| Formula | Symmetry | Case | Functional | Result |
|---|---|---|---|---|
| AlYO2S | P4mm | biaxial ε_∥ = -2.4%, (001) plane | TASK | median energy of optical transitions 9.824 eV |
| MnFeIr2Co2In2 | P-4m2 | - | DFT (r2SCAN) | density of states within about 0.2 eV of the Fermi energy 0.458 states/eV per atom; spin polarisation near the Fermi level -19.74 %; maximum spin magnetic moment on a single atom 3.706 μB |
| ZrBi2Cu2O4Se2 | I4/mmm | - | rev-vdW-DF2 | reciprocal of the direction-averaged inverse hole effective mass 0.670 m0 |
| FeScC2 | Amm2 | - | SOGGA11 | density of states within about 0.2 eV of the Fermi energy 0.590 states/eV per atom; mean Fermi speed 2.243 10⁵ m/s; spin polarisation near the Fermi level -24.57 %; maximum spin magnetic moment on a single atom 0.924 μB |